At the PBEsol ΔSCF on r2SCAN+rVV10 geometries level, a Zn atom (in C2H5Zn; bonded to C, and to O of the surface) of the adsorbed product of the step O-H* + ZnEt2 → O-ZnEt* + C2H6 on (0001)-oriented β-Si3N4 with surface concentrations of 6.0 × 10¹⁴ OH/cm² and 6.0 × 10¹⁴ NH/cm² (coverage 0.67 per nm²) (remark: its lab check passed, but had no case like this; the surface is metastable, as it has a lower form; its calibration, in a metal, may not carry over; the product may have lower forms) shows a core-level Zn 2p3/2 binding energy (from the vacuum level of the adsorbate-free surface, calibrated to one measured line) of 1028.43 eV.
At the B3LYP-D4/C-PCM level, HF-mediated Ge–O bond scission in the GeO2 model cluster Ge(OGeH3)2(OH)-OGeH3 in water (3 further explicit waters, etchant at 1 mol/L, associative path) (remark: this method missed its lab check) shows a Gibbs energy rise at 25 °C (between the two points that set ωB97M-V's barrier) of 41.3 kJ/mol.
At the r2SCAN+rVV10 on r2SCAN geometries level, an extra Pt atom in amorphous Si2N2O (charge 0, mean over cells) (remark: not checked against measurements; a learned potential made the glass; the guest binds to a flaw of the glass in some cells) shows a barrier to migrate 10 Å from its lowest site of 3.15 eV.
According to hybrid DFT (HSE06), interstitial H next to an Y-on-Zr substitution (H_i–Y_Zr) in ordered Hf0.5Zr0.5O2 (Pc) (polar orthorhombic phase, Hf and Zr in alternate (001) planes, charge +1, spin 1/2, about C1 symmetry) (remark: a lower, rearranged state exists) has a net spin on all the H atoms of 0.00 electrons, a net spin on all the Hf atoms of -0.03 electrons, a net spin on all the O atoms of 1.04 electrons, a net spin on all the Y atoms of 0.00 electrons and a net spin on all the Zr atoms of -0.01 electrons.